Within HSE06 at r2SCAN's lattice, the complex formed by a Si-on-As substitution and an interstitial Li atom in zinc-blende GaAs (charge state 0, C_3v symmetry) is found to have a defect bond length d_Li-Si from a single-k-point calculation in the 64-site supercell of 2.422 Å and an average distance between the defect Si and its 4 neighbouring Ga atoms in a supercell of 64 lattice sites sampled at a single k-point of 2.408 Å.